DFT results

Crystal & Space group & System & Functional & Result \\
\hline
tetragonal CsMg₄PAs₂ & #123 & - & DFT (PBEsol) & lattice parameter a 4.412 angstrom; lattice parameter c 10.54 angstrom \\
tetragonal Ti₄Mo₃Al₉ & #123 & Mg-for-Ti substitution (site 2 of 3), 1 in 8 & DFT (r2SCAN) & lattice parameter a 5.566 angstrom; lattice parameter c 8.027 angstrom; average of the 12 shortest interatomic distances from the doping site 2.825 angstrom; volumetric strain based on volume per atom 0.347 % \\